Calculated properties

We ran rev-vdW-DF2 on one Sc solute atom at a top-plane substitutional site of the Mo(321) stepped surface (remark: this method missed its lab check on pure metals) and found that its substitution energy (Sc taken from solid Sc, Mo returned to solid Mo) is -1.36 eV and its segregation energy (from the like site 4.0 Å deep, negative if this site is favored) is -1.18 eV. When In substituted at the Ta position in non-crystalline Ta50C25N25 (averaged over the different sites) is calculated with RPBE on r2SCAN geometries (remark: not checked against measurements; a learned potential made the glass), the substitution energy (against bulk In and bulk Ta) is 3.21 eV. When bromine replacing one titanium atom 4.6 Å below the C54 TiSi2(131) surface terminated by silicon and titanium (lattice parameters a < b < c, Br moves off the lattice site on relaxation) is calculated with r2SCAN+rVV10 on rescaled rev-vdW-DF2 geometries (remark: the same calculation in rev-vdW-DF2 missed its lab check on pure metals; a host atom moved far off its site; metastable, as a structure with a displaced host atom lies lower), the substitution energy (Br taken from gaseous HBr minus ½ H2, Ti returned to solid Ti) is 5.80 eV. We ran r2SCAN+rVV10 on rescaled rev-vdW-DF2 geometries on Hf in place of one Sc atom in the top plane of the Sc-terminated ScSi(010) surface (axes c < a < b) (remark: the same calculation in rev-vdW-DF2 missed its lab check on pure metals; run without spin, though it may be magnetic) and found that its substitution energy (Hf taken from solid Hf, Sc returned to solid Sc) is 0.95 eV. We ran r2SCAN+rVV10 on rescaled rev-vdW-DF2 geometries on Hf in place of one Ru atom 2.1 Å below the Al/Ru-terminated RuAl(110) surface (remark: the same calculation in rev-vdW-DF2 missed its lab check on pure metals; the slab may have a lower magnetic state) and found that its substitution energy (Hf taken from solid Hf, Ru returned to solid Ru) is -0.74 eV and its segregation energy (from the like site 4.2 Å deep, negative if this site is favored) is -0.91 eV. When one Nb atom replacing one Si atom 5.6 Å under the Si-terminated (021) face of ZrSi2 (c < a < b setting, Nb moves off the lattice site on relaxation) is calculated with r2SCAN+rVV10 on rescaled rev-vdW-DF2 geometries (remark: the same calculation in rev-vdW-DF2 missed its lab check on pure metals), the substitution energy (Nb taken from solid Nb, Si returned to solid Si) is 1.65 eV. We ran PBEsol on r2SCAN geometries on Ti on Cu's site in amorphous Cu50Zr50 (mean over sites) (remark: not checked against measurements; a learned potential made the glass) and found that its substitution energy (against bulk Ti and bulk Cu) is 0.79 eV. We ran r2SCAN+rVV10 on rescaled rev-vdW-DF2 geometries on Ti-substituted tetragonal MoSi2(110) (one Mo site, 4.6 Å below the Mo/Si-terminated surface) (remark: the same calculation in rev-vdW-DF2 missed its lab check on pure metals) and found that its substitution energy (Ti taken from solid Ti, Mo returned to solid Mo) is 0.44 eV. When Ir-doped Ti(0001) (one substitutional dopant, site 4.5 Å below the surface) is calculated with RPBE on rescaled rev-vdW-DF2 geometries (remark: the same calculation in rev-vdW-DF2 missed its lab check on pure metals; magnetic, but relaxed without spin), the substitution energy (Ir taken from solid Ir, Ti returned to solid Ti) is -1.35 eV. We ran rev-vdW-DF2 on Mo substituting for one Co atom at a depth of 3.8 Å in Co/Si-terminated CoSi2(110) (remark: this method missed its lab check on pure metals; metastable, as the impurity lies lower away from the site) and found that its substitution energy (Mo taken from solid Mo, Co returned to ferromagnetic solid Co) is 2.21 eV. We ran r2SCAN+rVV10 on rescaled rev-vdW-DF2 geometries on In on one Ti site 2.2 Å below the TiN(100) surface (remark: the same calculation in rev-vdW-DF2 missed its lab check on pure metals) and found that its substitution energy (In taken from gaseous InH3 minus 3/2 H2, Ti returned to solid Ti) is 4.22 eV and its segregation energy (from the like site 4.2 Å deep, negative if this site is favored) is 0.22 eV. When B_Ni in FM Ni(111) (site depth 4.0 Å) is calculated with r2SCAN+rVV10 on rescaled rev-vdW-DF2 geometries (remark: the same calculation in rev-vdW-DF2 missed its lab check on pure metals), the substitution energy (B taken from gaseous BH3 minus 3/2 H2, Ni returned to ferromagnetic solid Ni) is -0.25 eV. When a single S_Si defect in the first atomic layer of TiSi(210) (Si/Ti termination) (b < c < a setting) is calculated with r2SCAN+rVV10 on rescaled rev-vdW-DF2 geometries (remark: the same calculation in rev-vdW-DF2 missed its lab check on pure metals), the substitution energy (S taken from gaseous H2S minus H2, Si returned to solid Si) is -1.56 eV and the segregation energy (from the like site 5.0 Å deep, negative if this site is favored) is -1.77 eV. When K on Ru's site in amorphous Ru50Zr50 (mean over sites) is calculated with r2SCAN (remark: not checked against measurements; a learned potential made the glass), the substitution energy (against bulk K and bulk Ru) is 4.50 eV. We ran BEEF-vdW on rescaled rev-vdW-DF2 geometries on one Mg atom replacing one Al atom 5.7 Å under the Al-terminated (100) face of NiAl (remark: the same calculation in rev-vdW-DF2 missed its lab check on pure metals; the clean slab may be magnetic) and found that its substitution energy (Mg taken from solid Mg, Al returned to solid Al) is 0.88 eV. We ran RPBE on r2SCAN geometries on Na substituted at the Ru position in non-crystalline Ru72B28 (averaged over the different sites) (remark: not checked against measurements; a learned potential made the glass) and found that its substitution energy (against bulk Na and bulk Ru) is 2.11 eV.